Calculated properties

GB diffusion of Co in the Σ5 (210)[001] symmetric tilt GB of fcc Cu
functional: DFT (PBEsol)
remark: the same calculation in r2SCAN missed its lab check
relative energy of substitutional Co, referenced to the most stable Co state there: 0.00 eV
E(Co_Cu + V_Cu pair) − E(most stable Co state there): 0.61 eV
relative stability of the Co interstitial/interstitialcy (energy above the lowest-energy Co state there): 0.37 eV